- W/o-Hf0.5Zr0.5O2/W stack in short circuit ((001)-oriented Pca2_1 film, (110)-oriented metal), 8 cation planes thick, ordered alloy, bcc W strained to fit the film, abrupt single-domain model, polarization counted from cubic fluorite, with Al in place of all the outermost cations and 1/2 O removed for each outermost cation at its top interface, polarized away from the top interface, at the interface that the polarization points toward: r2SCAN+rVV10 (remark: not checked against measurements) distance from the film's outermost cations to the electrode's first plane 2.58 Å, buckling of the electrode's first plane 0.33 Å, Bader charge of the nearer half of the electrode 0.06 e/nm², mean Bader charge of the film's outermost O -1.26 e, greatest height of the film's O beyond its outermost cations 0.93 Å
- metal-ferroelectric-metal stack of (111)-oriented Pca2_1 ZrO2 and W(111) electrodes at zero bias, 6 cation planes thick, bcc W strained to fit the film, abrupt single-domain model, polarization counted from cubic fluorite, at the interface that the polarization points toward: r2SCAN+rVV10 (remark: not checked against measurements; the electrode is strained by up to 7.2%) distance from the film's outermost cations to the electrode's first plane 2.63 Å, buckling of the electrode's first plane 0.09 Å, Bader charge of the nearer half of the electrode 0.05 e/nm², mean Bader charge of the film's outermost O -1.32 e, greatest height of the film's O beyond its outermost cations 0.81 Å
- Pt(001)/P4mm-BaTiO3(001)/Pt(001) junction in short circuit, 25 cation planes thick, ending in TiO2, fcc Pt strained to fit the film, abrupt single-domain model, at the interface that the polarization points away from: r2SCAN+rVV10 (remark: not checked against measurements) distance from the film's outermost cations to the electrode's first plane 2.14 Å, buckling of the electrode's first plane 0.00 Å, Bader charge of the nearer half of the electrode 0.39 e/nm², mean Bader charge of the film's outermost O -1.14 e, greatest height of the film's O beyond its outermost cations 0.03 Å
- MFM capacitor at 0 V (ferroelectric: Pca21 Hf0.5Zr0.5O2 (001), both electrodes: Si-terminated CoSi2 (001)), 8 cation planes thick, ordered alloy, fluorite-type CoSi2 strained to fit the film, abrupt single-domain model, polarization counted from cubic fluorite, at the interface that the polarization points toward: r2SCAN+rVV10 (remark: not checked against measurements; the electrode is strained by up to 5.1%) distance from the film's outermost cations to the electrode's first plane 2.31 Å, buckling of the electrode's first plane 0.07 Å, Bader charge of the nearer half of the electrode 1.59 e/nm², mean Bader charge of the film's outermost O -1.49 e, greatest height of the film's O beyond its outermost cations 0.62 Å
- wurtzite-type AlN(0001) layer contacted on both sides by grounded VN(001) electrodes, 8 cation planes thick, rock-salt VN strained to fit the film, abrupt single-domain model, at the interface that the polarization points away from: r2SCAN+rVV10 (remark: not checked against measurements; the electrode is strained by up to 7.3%; an electrode reconstructed) distance from the film's outermost cations to the electrode's first plane 2.86 Å, buckling of the electrode's first plane 0.81 Å, Bader charge of the nearer half of the electrode 0.57 e/nm², mean Bader charge of the film's outermost N -2.23 e, greatest height of the film's N beyond its outermost cations 0.67 Å
- a shorted capacitor of tetragonal (P4mm) PbTiO3 (001) between Pt(001) electrodes, 17 cation planes thick, ending in PbO, fcc Pt strained to fit the film, abrupt single-domain model, with La in place of all the outermost cations at its top interface, polarized away from the top interface, at the interface that the polarization points away from: r2SCAN+rVV10 (remark: not checked against measurements) distance from the film's outermost cations to the electrode's first plane 2.84 Å, buckling of the electrode's first plane 0.03 Å, Bader charge of the nearer half of the electrode -1.47 e/nm², mean Bader charge of the film's outermost O -1.28 e, greatest height of the film's O beyond its outermost cations 0.22 Å
- shorted capacitor of (0001)-oriented wurtzite-type AlN with (001)-oriented, SrO-terminated SrMoO3 electrodes, 8 cation planes thick, cubic perovskite SrMoO3 strained to fit the film, single domain, at the interface that the polarization points toward: r2SCAN+rVV10 (remark: not checked against measurements; an electrode reconstructed; an interface reacted) distance from the film's outermost cations to the electrode's first plane 2.36 Å, buckling of the electrode's first plane 0.92 Å, Bader charge of the nearer half of the electrode -3.16 e/nm², mean Bader charge of the film's outermost N -2.41 e, greatest height of the film's N beyond its outermost cations -0.26 Å
- Mo/o-Hf0.5Zr0.5O2/Mo stack in short circuit ((001)-oriented Pca2_1 film, (110)-oriented metal), 10 cation planes thick, ordered alloy, bcc Mo strained to fit the film, abrupt single-domain model, polarization counted from cubic fluorite, at the interface that the polarization points away from: r2SCAN+rVV10 (remark: not checked against measurements) distance from the film's outermost cations to the electrode's first plane 2.78 Å, buckling of the electrode's first plane 0.27 Å, Bader charge of the nearer half of the electrode 3.06 e/nm², mean Bader charge of the film's outermost O -1.25 e, greatest height of the film's O beyond its outermost cations 1.47 Å
- a shorted capacitor of wurtzite Al0.67Sc0.33N (0001) between Ti-ended TiN(111) electrodes, 10 cation planes thick, ordered alloy with zigzag chains of the rarer cation, rock-salt TiN strained to fit the film, abrupt single-domain model, at the interface that the polarization points toward: r2SCAN+rVV10 (remark: not checked against measurements; the electrode is strained by up to 5.6%) distance from the film's outermost cations to the electrode's first plane 2.60 Å, buckling of the electrode's first plane 0.21 Å, Bader charge of the nearer half of the electrode 0.01 e/nm², mean Bader charge of the film's outermost N -2.23 e, greatest height of the film's N beyond its outermost cations -0.51 Å
- a shorted capacitor of tetragonal (P4mm) BaTiO3 (001) between RuO2-ended SrRuO3(001) electrodes, 13 cation planes thick, ending in BaO, cubic perovskite SrRuO3 strained to fit the film, abrupt single-domain model, at the interface that the polarization points away from: r2SCAN+rVV10 (remark: not checked against measurements) distance from the film's outermost cations to the electrode's first plane 2.05 Å, buckling of the electrode's first plane 0.08 Å, Bader charge of the nearer half of the electrode -1.20 e/nm², mean Bader charge of the film's outermost O -1.18 e, greatest height of the film's O beyond its outermost cations 0.01 Å